Zn₄Ag₃Pd (#123)
functional: DFT-HSE06
calculated band gap: 0.00 eV